{"compound": "FeSi-type PdAl", "system": "tungsten incorporated on the palladium sublattice, 1 of 16 replaced", "method": "r2SCAN+SOC", "electronic density of states near the Fermi level (within about 0.4 eV) [states/eV per atom]": 0.321}
{"compound": "trigonal In3SbTe2", "space_group": "P-3m1, #164", "method": "r2SCAN+D4+SOC", "electronic density of states near the Fermi level (within about 0.4 eV) [states/eV per atom]": 0.308}